wurtzite ZnS alloyed with Cd at 33.3% of the cation sites, 0 GPa, Zn32Cd16S48 quasirandom supercell, single configuration by HSE06 hybrid DFT (remark: not checked against measurements) -> thickness coupling coefficient kt² 0.6 %
wurtzite GaN co-doped with Ca (8.33% of cation sites) and Nb (4.17% of cation sites), 0 GPa, Ga42Ca4Nb2N48 quasirandom supercell, single configuration by r2SCAN+rVV10 (remark: not checked against measurements) -> thickness coupling coefficient kt² 3.1 %
wurtzite Zn0.67Mg0.33O:Ge with 4.17% cation-site substitution and 4.17% of cation sites vacant for charge compensation, 0 GPa, Zn28Mg16Ge2O48 quasirandom supercell, single configuration by DFT-LDA (remark: not checked against measurements) -> thickness coupling coefficient kt² 17.0 %
wurtzite ZnO co-doped with Na (16.7% of cation sites) and In (16.7% of cation sites), 0 GPa, Zn32Na8In8O48 quasirandom supercell, single configuration by r2SCAN+rVV10 (remark: not checked against measurements; the gap is narrow, which makes responses unsure) -> thickness coupling coefficient kt² 20.5 %